Simulation summary

r2SCAN gives ordered Ge<sub>0.2</sub>Si<sub>0.8</sub> (R-3m, #166) a lattice constant a of 3.878 Å, a lattice constant c of 47.48 Å, a density of 2.980 g/cm³ and a mean distance to the nearest neighbour of 2.363 Å.
PBEsol predicts that GaFeMn<sub>2</sub> (P4/mmm, #123) has a lattice constant a of 3.816 Å, a lattice constant c of 3.181 Å, a density of 8.437 g/cm³ and a mean distance to the nearest neighbour of 2.484 Å.
PET-OMAD-S (machine-learned potential) predicts that Rh<sub>4</sub>TiAg<sub>3</sub> (P4/mmm, #123) has a lowest optical phonon at the zone centre (negative if imaginary) of 97.94 cm⁻¹.
LDA gives Sc<sub>4</sub>As<sub>3</sub>S (Cmmm, #65) ((001) plane strained biaxially by +2%) a density of states within about 0.2 eV of the Fermi level of 0.243 states/eV per atom, an energy relative to the unstrained cell of 9.324 meV/atom and a mean in-plane stress, positive in tension of 3.900 GPa.
r2SCAN gives Ga<sub>6</sub>InAs<sub>7</sub> (R3m, #160) (at the lattice parameters of InGa<sub>6</sub>P<sub>7</sub>) a mean distance to the nearest neighbour of 2.372 Å and a mean distance from the As site to its 4 nearest neighbours of 2.391 Å.
PBEsol predicts that A15 iron (remark: without LO-TO splitting) has a highest zone-center phonon frequency of 371 cm⁻¹.
BLYP predicts that PtV (Pm-3m, #221) (at the lattice parameters of VRu) has a net magnetic moment of 0.90 μB per atom.
PBEsol predicts that PbAg<sub>2</sub>Br<sub>4</sub> (C2/m, #12) has a volume of 31.0 Å³ per atom.